Calculated properties

At the rev-vdW-DF2 level, acetylacetonate adsorbed on Ru(10-11) (1.59 nm² cell, acac: acetylacetonate) (remark: not checked against measurements) shows an adsorbate formation energy, averaged over all adsorbates at 0.6/nm², with respect to CH4(g), H2O(g) and H2(g) of 2.91 eV, an adsorbate formation energy, averaged over all adsorbates at 1.3/nm², with respect to CH4(g), H2O(g) and H2(g) of 2.93 eV, an adsorbate formation energy, averaged over all adsorbates at 1.9/nm², with respect to CH4(g), H2O(g) and H2(g) of 2.94 eV, an adsorbate formation energy, averaged over all adsorbates at 2.5/nm², with respect to CH4(g), H2O(g) and H2(g) of 3.28 eV, an adsorbate formation energy, averaged over all adsorbates at 3.2/nm², with respect to CH4(g), H2O(g) and H2(g) of 3.58 eV and an adsorbate formation energy, averaged over all adsorbates at 3.8/nm², with respect to CH4(g), H2O(g) and H2(g) of 4.00 eV. At the r2SCAN+rVV10//rev-vdW-DF2 level, an adlayer of atomic Cl on Mo(321) (1.11 nm² cell) (remark: the surface itself rearranges; a forced packing, past saturation) shows a ΔEf per adsorbate at 14.4 nm^-2 vs. Cl2(g), mean of -2.22 eV. At the RPBE//rev-vdW-DF2 level, an adlayer of NH2 on Si/Ti-terminated C54-TiSi2(131) (axes a < b < c) (1.11 nm² cell) (remark: not checked against measurements; the surface itself rearranges) shows an adsorbate formation energy averaged over the layer, 11.8 nm⁻², with chemical potentials set by NH3(g) and H2(g) of 0.08 eV. According to optB88-vdW//rev-vdW-DF2, an adlayer of atomic Ir on Ir(211) (A = 1.09 nm²) (remark: not checked against measurements) has a mean formation energy per adsorbate at 0.9 per nm², against Ir(s) of 0.49 eV, a mean formation energy per adsorbate at 5.5 per nm², against Ir(s) of 0.03 eV, a mean formation energy per adsorbate at 11.0 per nm², against Ir(s) of 0.04 eV, a mean formation energy per adsorbate at 16.4 per nm², against Ir(s) of 0.03 eV and a mean formation energy per adsorbate at 18.3 per nm², against Ir(s) of 0.26 eV. According to optB88-vdW//rev-vdW-DF2, adsorbed SiCl on the Ni/Si-terminated (111) surface of NiSi (A = 1.16 nm²) (remark: not checked against measurements) has an adsorbate formation energy, averaged over all adsorbates at 0.9/nm², with respect to SiH4(g), HCl(g) and H2(g) of -1.77 eV, an adsorbate formation energy, averaged over all adsorbates at 3.5/nm², with respect to SiH4(g), HCl(g) and H2(g) of -1.53 eV, an adsorbate formation energy, averaged over all adsorbates at 6.9/nm², with respect to SiH4(g), HCl(g) and H2(g) of -1.30 eV, an adsorbate formation energy, averaged over all adsorbates at 8.6/nm², with respect to SiH4(g), HCl(g) and H2(g) of -1.21 eV and an adsorbate formation energy, averaged over all adsorbates at 9.5/nm², with respect to SiH4(g), HCl(g) and H2(g) of -1.07 eV. According to optB88-vdW//rev-vdW-DF2, CN-covered Si-terminated tetragonal MoSi2(112) (A = 1.24 nm²) (remark: not checked against measurements; the surface itself rearranges) has an adsorbate formation energy, averaged over all adsorbates at 8.1/nm², with respect to CH4(g), NH3(g) and H2(g) of 2.58 eV and an adsorbate formation energy, averaged over all adsorbates at 9.7/nm², with respect to CH4(g), NH3(g) and H2(g) of 2.61 eV. According to rev-vdW-DF2, adsorbed NH2 on the Ni-terminated (100) surface of δ-Ni2Si (axis setting b < a < c) (A = 1.05 nm²) (remark: not checked against measurements) has an adsorbate formation energy averaged over the layer, 1.0 nm⁻², with chemical potentials set by NH3(g) and H2(g) of -0.80 eV, an adsorbate formation energy averaged over the layer, 3.8 nm⁻², with chemical potentials set by NH3(g) and H2(g) of -0.64 eV, an adsorbate formation energy averaged over the layer, 5.7 nm⁻², with chemical potentials set by NH3(g) and H2(g) of -0.51 eV, an adsorbate formation energy averaged over the layer, 7.6 nm⁻², with chemical potentials set by NH3(g) and H2(g) of -0.39 eV and an adsorbate formation energy averaged over the layer, 9.6 nm⁻², with chemical potentials set by NH3(g) and H2(g) of -0.24 eV.